Computed values

Within HSE, a nitrogen-on-oxygen substitution (site 3 of 3) in silicon(IV) oxide (SiO2) (space group Ama2, no. 40) (on 1 of 24 sublattice sites) is found to have an a of 8.374 Å, a b-axis length of 8.861 Å, a c of 5.054 Å, a doped-site bond distance d_avg, averaged over the 2 nearest neighbours of 1.703 Å and an atomic volume change ΔΩ/Ω0 of 0.639 %.

NbCoCuIn (space group F-43m, no. 216) was studied in HSE (remark: doubtful: it includes the strain energy of another functional's geometry), where its formation energy from the elements equals 0.1 eV per atom.

AcHO2(100) surface (space group P21/m, no. 11) (13.0 Å thin film) was studied in LDA, where its CBM depth below vacuum equals 1.9 eV.

VWRu(100) surface (space group P4/nmm, no. 129) (6.1 Å thin film) was studied in GGA-PBEsol, where its γ_surf equals 3.4 J m-2.

Within r²SCAN, Ag4Sn (space group I4/m, no. 87) is found to have an a of 6.645 Å, a c of 4.192 Å, a volumetric mass density of 9.873 g/cm3, a nearest-neighbor distance averaged over all atoms of 2.931 Å and a mean nearest-neighbour (NN) distance of tin for a coordination number of 12 of 2.977 Å. Experimentally, Ag4Sn (Mg type (hP2), P63/mmc) has a density of 10 g/cm³.

Within BEEF-vdW, Ni7As2Te(100) surface (space group I4/mmm, no. 139) (7.6 Å thin film) is found to have a work function Φ of 4.9 eV.

The (0001) surface of Ti2VMo2 (space group R-3m) (9.0 Å film) was studied in r²SCAN, where its DOS near EF (about ±0.2 eV) equals 1.171 states/eV per atom.

VMoF6 (space group R-3, no. 148) was studied in r²SCAN (remark: doubtful), where its me* equals 2.44 m_0.

Within HISS, Cu substituting for Au (next to 11 Au and 1 Ir) in IrAu8 (space group I4/mmm) (6.25% Cu) is found to have a DOS near EF (about ±0.4 eV) of 0.357 states/eV per atom.

The (010) surface of Pd6NiAl2 (space group Fmmm) (10.3 Å film) was studied in r²SCAN, where its work function Φ equals 4.7 eV.

A neutral oxygen-site vacancy (next to 1 Sb and 2 Y) in Y2BiSbO8 (space group Cmmm, no. 65) (supercell size: 24 atoms, reference: pure elements) was studied in r²SCAN, where its energy of formation equals 2.9 eV.

A 2D slab of Mo2SSe2Te (space group Cm, no. 8) (4-layer slab) was studied in HISS, where its calculated band gap equals 1.2 eV.

A mercury-on-silver substitution (site 2 of 2) in Ag3CuZn12 (space group P4/mmm, no. 123) (16.7% Hg doping) was studied in optPBE-vdW (remark: doubtful: the k-mesh, or the interpolation on it, may be too coarse), where its DOS near EF (about ±0.4 eV) equals 0.310 states/eV per atom.

Within HSE, Co4Ga3Ge (space group P4/mmm, no. 123) is found to have a DOS near EF (about ±0.2 eV) of 0.304 states/eV per atom, a near-EF spin polarization of -10.07 % and a maximum site-projected spin moment of 1.026 μB.

CuZn2Al(100) surface (space group I4/mmm, no. 139) (7.5 Å thin film) was studied in r2SCAN+D4, where its γ_surf equals 1.4 J m-2.

Within GGA-PBEsol, Pd6Ag5Bi(010) surface (space group Cmmm, no. 65) (6.2 Å thin film) is found to have a work function Φ of 4.9 eV.

Within PET-MAD-S 1.6 (machine-learned potential), TiTa2W2Mo4(100) surface (space group C2/m, no. 12) (12.8 Å thin film) is found to have a γ_surf of 3.4 J m-2.

A selenium-on-tellurium substitution in CuZn2GaTe4 (space group I-42m, no. 121) (on 1 of 20 sublattice sites) was studied in r²SCAN, where its substitutional energy equals -0.4 eV.

Within r²SCAN, PtAuPdCu3 (space group I4/mmm, no. 139) is found to have a DOS near EF (about ±0.4 eV) of 0.424 states/eV per atom and a ΔE_mix vs. P4/mmm Pt2PdCu3 and P4/mmm Au2PdCu3 of -10.38 meV atom⁻¹.

Ru5Ir (space group P-62m, no. 189) was studied in GGA-PBEsol, where its calculated band gap equals 0.0 eV.

Within r²SCAN, Zr2Ru3NiGe3 (space group Amm2, no. 38) is found to have a volumetric mass density of 9.024 g/cm3, a nearest-neighbor distance averaged over all atoms of 2.546 Å, an a of 3.683 Å, a b-axis length of 11.20 Å, a c of 6.801 Å and a mean nearest-neighbour (NN) distance of germanium for a coordination number of 9 of 2.635 Å.

A neutral antimony-site vacancy in Ni2SnSb (space group P-6m2, no. 187) (supercell size: 32 atoms, reference: pure elements) was studied in GGA-PBEsol, where its energy of formation equals 3.0 eV.

Within MACE-MPA-0 (machine-learned potential), Mg2Cd2ZnTe5 (space group I-4m2, no. 119) is found to have a formation energy from the elements of -0.6 eV per atom.

Within GGA-PBEsol, MgGa2(0001) surface (space group P63/mmc, no. 194) (6.8 Å thin film) (remark: doubtful: the cells may differ in a second way, such as a distortion that only some of them made, so their differences needn't come from the stated change) is found to have a work function Φ of 3.9 eV.

Within optPBE-vdW, TaMn (space group Pm-3m, no. 221) is found to have a DOS near EF (about ±0.2 eV) of 0.262 states/eV per atom and an average band velocity magnitude at EF of 6.827 10⁵ m/s.

SnGeSSe (space group P21/m) was studied in LDA, where its cell volume per atom equals 22 Å^3/atom.

TiMoCo6Al4 (space group I4/mmm, no. 139) was studied in r²SCAN, where its DOS near EF (about ±0.4 eV) equals 0.593 states/eV per atom and its ΔE_mix vs. P4/mmm MoCo3Al2 and P4/mmm TiCo3Al2 equals 48.42 meV atom⁻¹.

Ga5Al3As8 (space group P-4m2, no. 115) was studied in r²SCAN, where its a equals 8.023 Å and its c equals 5.669 Å.

Within r2SCAN+rVV10, neutral interstitial nitrogen in ScTaFe4 (space group F-43m, no. 216) (24-atom supercell) is found to have a DOS near EF (about ±0.4 eV) of 0.570 states/eV per atom, a near-EF spin polarization of -3.17 %, a total spin moment ms of the cell of 28.99 μB and a maximum site-projected spin moment of 2.529 μB.

Within r²SCAN, a neutral Hf vacancy in Hf2FePdCu2Al2 (space group Pmm2) (32-atom cell, from the pure elements) is found to have an energy of formation of 2.2 eV.

Within rVV10, a gold-on-silicon substitution in 1T-silicon ditelluride (11.1% Au doping) is found to have a DOS near EF (about ±0.4 eV) of 0.486 states/eV per atom.

Within HSE, a neutral tin-site vacancy (site 4 of 5) in Sn5Ge10Si (space group P3m1, no. 156) (supercell size: 48 atoms, reference: pure elements) (remark: doubtful: it includes the strain energy of another functional's geometry) is found to have an energy of formation of 2.3 eV.